## bare Mo(110) surface, surface Mo atom (bonded to 2 H and 10 Mo; level with the adsorbate-free surface's top heavy atom; one of 2 alike) beside reacted H2 (split into 2 × H (on Mo)), adsorbate coverage of 0.89 per nm²
r²SCAN on r²SCAN+rVV10 geometries results
remark: other products may be lower
atoms-in-molecules (AIM) charge on Mo in the ground state: 0.23 e
QTAIM charge of Mo in the presence of the core hole, including the hole's charge: -0.21 e